{"formula": "an O vacancy with added H and F near the interface of amorphous Al2O3 on bixbyite In2O3(001)", "case": "0.0 Å into the bixbyite In2O3 from interface 1", "xc": "HSE06 hybrid DFT", "remark": "one site in one model", "net spin moment, q = +2 [μB]": 0.00}
{"formula": "P6_3mc GaN with a substitutional Te_N concentration of 9.2×10²⁰ cm⁻³ (2.08% of N sites)", "case": "without spin-orbit coupling, periodic arrangement of neutral dopant atoms, undoped bulk r2SCAN cell dimensions", "xc": "r2SCAN meta-GGA", "remark": "the same calculation in HSE06 missed its lab check", "optical effective mass along the c axis (undoped host, rigid bands, same electron concentration) [m_0]": 0.389, "m*_opt ⊥ c (undoped host, rigid bands, same n) [m_0]": 0.437}
{"formula": "gaseous BBrI2", "case": "name: bromodiiodoborane", "xc": "binary-encounter-Bethe (BEB) theory on Hartree-Fock orbitals with an ωB97M-V threshold", "remark": "not checked against measurements", "10 eV total electron ionisation (EI) cross-section [Å²]": 0.104, "12 eV total electron ionisation (EI) cross-section [Å²]": 1.25, "15 eV total electron ionisation (EI) cross-section [Å²]": 3.96, "20 eV total electron ionisation (EI) cross-section [Å²]": 8.07, "30 eV total electron ionisation (EI) cross-section [Å²]": 12.7, "50 eV total electron ionisation (EI) cross-section [Å²]": 15.4}
{"formula": "reaction CHC* → C2* + H* on Si-terminated ZrSi2(021) (axes c < a < b)", "xc": "r2SCAN+rVV10//rev-vdW-DF2", "remark": "the same calculation in rev-vdW-DF2 missed its lab check", "forward activation barrier from the adsorbed reactant [eV]": 1.27}
{"formula": "alpha-AlF3 (01-12), 6-fold coordinated site", "case": "ligand transfer F* + Hacac → acac* + HF, which hands acac to a top Al atom (originally bonded to 6 F), lateral cell area of 1.92 nm²", "xc": "HSE06-D3(BJ)//r2SCAN+rVV10", "remark": "not checked against measurements; the product has a lower form", "reaction energy from the separated reactants to the separated products [eV]": -0.70, "product desorption energy [eV]": 1.45}
{"formula": "Li2CdSn", "sg": "Fm-3m, no. 225", "case": "relaxed using the r2SCAN functional", "xc": "HSE06 + Boltzmann transport with a constant mean free path", "remark": "not checked against measurements; the lattice has imaginary phonons at 295 K in one or more functionals", "transverse orbital magnetoresistance Δρ/ρ at Bλ = 100 T nm (averaged over three axes) [%]": 1.5, "transverse orbital magnetoresistance Δρ/ρ at Bλ = 1000 T nm (averaged over three axes) [%]": 38, "relative resistivity change from orbital motion in a longitudinal magnetic field, averaged over three axes at Bℓ = 100 T nm [%]": 1.1, "relative resistivity change from orbital motion in a longitudinal magnetic field, averaged over three axes at Bℓ = 1000 T nm [%]": 16}
{"formula": "Mo_N(inner) in freestanding 1L MoSi2N4", "xc": "rev-vdW-DF2", "remark": "not checked against measurements", "formation energy when neutral (from bcc Mo and N2 gas) [eV]": 6.90}
{"formula": "substitutional Ga on the Si site 0.6 Å below the Ni-terminated δ-Ni2Si(100) surface", "case": "unit cell with b < a < c", "xc": "rev-vdW-DF2", "remark": "this method missed its lab check on pure metals", "energy of segregation from the corresponding site 3.5 Å deep to this site (negative if favorable) [eV]": -0.12}
{"formula": "ruthenium monosilicide", "sg": "Pm-3m, no. 221", "case": "bound C–vacancy pair, with the vacancy on the Ru site,", "xc": "RPBE on rescaled r2SCAN geometries", "remark": "not checked against measurements", "log₁₀(N_vac/N_host) for a trapped C fraction of 0.5 at T = 100 °C": -13.3, "log₁₀(N_vac/N_host) for a trapped C fraction of 0.5 at T = 400 °C": -7.8, "log₁₀(N_vac/N_host) for a trapped C fraction of 0.5 at T = 800 °C": -5.3}
{"formula": "substrate-free ZrO2 film 5 cation layers thick, cut parallel to the (011) plane of the monoclinic P21/c crystal", "case": "adsorbate-free", "xc": "HSE06 on r2SCAN+rVV10 geometries", "remark": "this method missed its lab check; the k-mesh can miss a band edge", "ionization energy from the bulk VBM at the surface with the higher vacuum level [eV]": 7.39, "ionization energy from the bulk VBM at the surface with the lower vacuum level [eV]": 6.99}
{"formula": "decomposition of surface-bound CH2C(O)CHC(CH)O to surface-bound CH2C(O)CHC(C)O and hydrogen adatom on Mo(111)", "xc": "optB88-vdW//rev-vdW-DF2", "remark": "not checked against measurements", "ΔrE for separately adsorbed species [eV]": -0.64}
{"formula": "CaZn2", "sg": "P63/mmc, no. 194", "case": "relaxed using the r2SCAN functional", "xc": "HSE06 hybrid DFT", "⟨vF⟩ [×10⁵ m/s]": 7.58}